DFT results

With r2SCAN meta-GGA, we obtain for the V_Ta–O complex in hexagonal TaN in P6̄2m, No. 189 (lowest in energy of the symmetry-distinct Ta sites, O coordination: 3 Ta + 6 N) a vibrational energy ħω of O in the fixed host (lowest of three modes) of 60 meV, a vibrational energy ħω of O in the fixed host (middle of three modes) of 83 meV and a vibrational energy ħω of O in the fixed host (highest of three modes) of 87 meV. With harmonic transition-state theory on r²SCAN+rVV10//rev-vdW-DF2, we obtain for the elementary step MoBr₄* + SiCl₃* → MoBr₃* + SiBrCl₃* on Si-terminated Mo₃Si(110) (remark: the same calculation in rev-vdW-DF2 missed its lab check on barriers; an adsorbed state has a lower form, perhaps behind a barrier; a lower minimum than the products' lies just after the saddle) a log10 of the backward rate constant in s⁻¹ (300 °C, per site at unit coverages) of 10.2.